{"formula": "Rb3Mn2ZnF9", "sg": "P6_3/mmc", "xc": "PBE+U", "magnetic moment [μB per atom]": 0.00}
{"formula": "Li9Ge4", "sg": "P6_3/mmc", "xc": "PET-OMAD-S (machine-learned potential)", "compression modulus [GPa]": 35}
{"formula": "In2Ga3P5", "sg": "R3m", "xc": "DFT-PBEsol", "me* [m_e]": 0.11}
{"formula": "hcp Cd", "case": "at 6 GPa", "xc": "DFT (LDA)", "DOS within ~0.2 eV of EF [states/eV per atom]": 0.187, "average band velocity magnitude at EF [10⁵ m/s]": 14.69}
{"formula": "HfZr3O8", "sg": "I-42m", "xc": "DFT-PBEsol", "cell parameter a [Å]": 5.063, "unit-cell edge length c [Å]": 10.35, "density ρ [g/cm³]": 7.263, "average nearest-neighbour interatomic distance [Å]": 2.069, "minimum distance from Hf to its nearest neighbors [Å]": 2.064, "longest center-to-vertex distance in the Hf coordination polyhedron [Å]": 2.064}
{"formula": "HfZrO4", "sg": "Pc", "case": "at 4 GPa", "xc": "DFT-PBEsol", "mean atomic volume [A^3/atom]": 11.2}
{"formula": "Sn5S9Se", "case": "2D sheet, +2% biaxial strain in its plane", "xc": "DFT (r2SCAN)", "remark": "doubtful", "electron affinity (EA) [eV]": 5.29}
{"formula": "Co4GeSi3", "sg": "R3", "case": "+1% biaxial strain in the (0001) plane, other dimensions held", "xc": "GFN1-xTB (tight binding)", "E(ε) − E(0) [meV atom⁻¹]": 2.988, "average in-plane normal stress (+ tensile, − compressive) [GPa]": 3.956}